DFT results

| formula | symmetry | system | theory | remark | result |
|---|---|---|---|---|---|
| Al2SeS | P21/m | - | DFT (LDA) | - | harmonic mean of the directional hole effective masses 0.451 mₑ |
| Na₂SeO₃ | P321, no. 150 | +1.5% biaxial strain in the (0001) plane | DFT (PBEsol) | - | harmonic mean of the directional hole effective masses 6.512 mₑ; energy relative to the unstrained structure 1.742 meV atom⁻¹; average in-plane stress (σxx + σyy)/2 (tensile > 0) 1.488 GPa |
| MgGe₂O₄ | Imma, no. 74 | - | DFT (LDA) | - | harmonic mean of the directional hole effective masses 0.720 mₑ |
| ordered W₀.₇₅Mo₀.₂₅Se₂ | Imm2, no. 44 | -0.5% biaxial strain in the (001) plane | r2SCAN+rVV10 | - | harmonic mean of the directional hole effective masses 0.795 mₑ |
| Al₆PAs₃Sb₂ | P3m1, no. 156 | at 6 GPa | optB88-vdW | - | harmonic mean of the directional hole effective masses 0.294 mₑ |
| Cd₃SeTe₂ | Imm2, no. 44 | +3.6% shear strain between [010] and [100] | PBE+D3(BJ) | - | harmonic mean of the directional hole effective masses 0.148 mₑ |
| ordered Ge₀.₅Si₀.₅O₂ | P2₁, no. 4 | - | DFT (LDA) | - | harmonic mean of the directional hole effective masses 2.463 mₑ |
| CsLaO₂ | P4mm, no. 99 | - | DFT (LDA) | doubtful | harmonic mean of the directional hole effective masses 1.624 mₑ |
| Pb₂HfTiO₆ | Pmm2, no. 25 | - | DFT (PBEsol) | doubtful | harmonic mean of the directional hole effective masses 0.457 mₑ |
| Li₂AgAl₃O₆ | C2/m, no. 12 | -2.4% biaxial strain in the (001) plane | DFT (PBE) | doubtful | harmonic mean of the directional hole effective masses 4.059 mₑ |
| hexagonal LiO | - | - | DFT (r2SCAN) | doubtful | harmonic mean of the directional hole effective masses 2.786 mₑ |
| SrAgSeH | P4/nmm, no. 129 | - | DFT (PBE) | doubtful | harmonic mean of the directional hole effective masses 0.673 mₑ |
| Al₂TaNbO₈ | Cm, no. 8 | +2% biaxial strain in the (010) plane | DFT (PBE) | - | harmonic mean of the directional hole effective masses 3.175 mₑ; energy relative to the unstrained structure 9.528 meV atom⁻¹; average in-plane stress (σxx + σyy)/2 (tensile > 0) 6.300 GPa |
| ScInGa₂O₆ | R3, no. 146 | - | DFT (PBEsol) | doubtful | harmonic mean of the directional hole effective masses 1.964 mₑ |
| SnSiO4 | P21/c | - | DFT (r2SCAN) | - | harmonic mean of the directional hole effective masses 1.443 mₑ |
| NaBiPb2O6 | P4mm | - | DFT (r2SCAN) | doubtful | harmonic mean of the directional hole effective masses 1.652 mₑ |
| BaK₂S₂ | P-3m1, no. 164 | +1% uniaxial strain along [11-20], other dimensions held | WC | doubtful | harmonic mean of the directional hole effective masses 2.490 mₑ |
| RbSn₂As₃O₁₂ | R-3, no. 148 | - | MS2 | doubtful | harmonic mean of the directional hole effective masses 4.867 mₑ |
| hexagonal CsCdBr₃ | - | - | DFT (PBE) | doubtful | harmonic mean of the directional hole effective masses 0.953 mₑ |
| ScAlO₃ | R-3c, no. 167 | at 10 GPa | DFT (PBEsol) | - | harmonic mean of the directional hole effective masses 0.914 mₑ |
| LaY₅Al₂O₁₂ | Cm, no. 8 | +3.38% shear strain between [001] and [010] | DFT (r2SCAN) | doubtful | harmonic mean of the directional hole effective masses 1.998 mₑ |
| PbZn5S6 | P3m1 | - | LDA (VWN) | - | harmonic mean of the directional hole effective masses 0.525 mₑ |
| ScInN2 | R-3m | - | vdW-DF-cx | - | harmonic mean of the directional hole effective masses 0.424 mₑ |
| BaSrTi₂O₆ | P4/mmm, no. 123 | - | DFT (r2SCAN) | doubtful | harmonic mean of the directional hole effective masses 1.168 mₑ |